Computed values

Within r²SCAN, Na5Ca2N (R-3m) is found to have an electrical resistivity due to phonon scattering at room temperature along the least resistive direction of 3.49 μΩ cm.
Hf2TiSnB4 (P-6m2) was studied in r²SCAN, where its electrical resistivity due to phonon scattering at room temperature along the least resistive direction equals 8.76 μΩ cm, its ratio of the resistivity along the least conductive direction to that along the most conductive equals 1.48, its phonon contribution to the resistivity at 77 K (Ziman formula, r2SCAN meta-GGA) equals 1.17 μΩ cm, its phonon-limited (1/ρ)(dρ/dT) at room temperature from r2SCAN equals 0.422 % per K, its Drude momentum relaxation time at room temperature calculated with r²SCAN equals 28.5 fs and its r2SCAN plasma frequency equals 4.18 eV.